Simulation summary

At the HSE06 on r²SCAN geometries level, cleavage fracture on (110) planes in Cl1 Na1 (space group Fm-3m) (cut between atomic planes 1.98 Å apart, with Na and Cl outermost on both sides) (remark: not checked against measurements) shows a relaxed cleavage energy (sum over both faces, 1×1 cell) of 0.677 J m⁻². According to rev-vdW-DF2//r²SCAN+rVV10, tetrakis(dimethylamido)titanium adsorbed on a full inhibitor layer of butanethiol (bound by BuSH → C4H9S* + ½ H2; 5.7 per nm²), less one molecule per cell, on bare Ru(0001) (1.57 nm² cell) (remark: not checked against measurements) has an adsorption energy for molecular (undissociated) adsorption, negative if favourable of -0.56 eV. At the DD-PBE0 level, interstitial F in amorphous In-Ga-Zn oxide (In:Ga:Zn = 2:1:3) (at a site where it rests at charge -1 as a fluoride ion, with F bonded to Zn at 2.13 Å, Zn at 2.21 Å, In at 2.21 Å, Fermi level at the conduction band minimum, against ½F2) (remark: a learned potential made the glass; not checked against measurements; one site in one model) shows an E_f (q = -1) of -3.51 eV. At the hybrid DFT (HSE06) level, the point defect Ga(Zr) in O6 Pb2 Ti1 Zr1 (space group R3m) shows a distance between Ga and its nearest neighbor O in the +1 charge state of 1.85 Å, a displacement of Ga from the lattice site in charge state +1 of 0.38 Å, a distance between Ga and its nearest neighbor O in the -1 charge state of 1.92 Å and a displacement of Ga from the lattice site in charge state -1 of 0.10 Å. According to a collision-limit estimate on ωB97M(2)//PBE0-D3(BJ), the gas-phase reaction SiEt4 → SiEt3 + Et (remark: not checked against measurements) has a log10 of the upper limit to the high-pressure-limit rate constant (s⁻¹) at 200 °C of -20.4, a log10 of the upper limit to the high-pressure-limit rate constant (s⁻¹) at 300 °C of -13.2 and a log10 of the upper limit to the high-pressure-limit rate constant (s⁻¹) at 400 °C of -8.2. According to r²SCAN+rVV10, magnesium-doped o-HfO2 (Pbcn), dopant content 3.12% of cation sites, compensating oxygen-vacancy content 1.56% of oxygen sites (clamped to the polar phase's (001) plane at -2% biaxial strain, in its own lowest orientation, one quasi-random Hf31MgO63 cell) has an ECN(Mg) of 4.9, an average bond distance of Mg to its bonded neighbors of 2.023 Å, an ECN(Hf) of 5.7, an average bond distance of Hf to its bonded neighbors of 2.071 Å, an ECN(O) of 2.9 and an average bond distance of O to its bonded neighbors of 2.070 Å. According to ωB97M-V//r²SCAN+rVV10, the etch step (*Ge)2(*SiF)GeF + HF(g) → (*Ge)(*SiF)GeF2 + *GeH (HF breaking the Ge-Ge back bond) on Si0.5Ge0.5(100)(2×1) with one F per dimer atom (1.22 nm² cell) (remark: r2SCAN+rVV10 missed its lab check on barriers; one random arrangement of the alloy) has a reaction barrier with respect to the adsorbed reactant of 1.90 eV, a transition-state energy relative to the separated reactants of 1.34 eV and a reverse activation energy of 1.24 eV. At the r²SCAN+rVV10 level, H2 adsorbed on amorphous Al2O3 with 7.2 OH per nm², carrying the product of Mo(cht)(CO)3 → Mo(cht)(CO)2* + CO (1.11 nm² cell) (remark: one patch of a glass that a learned potential made; the slab has a lower form) shows a Δμ_z of the cell on adsorption, with z along the outward normal and positive meaning positive end outward of 0.00 e Å, a shift in the adsorption energy due to zero-point vibrations of 0.07 eV and a molar entropy of adsorption (harmonic) at 250 °C and 1 bar of -82 J/(mol K).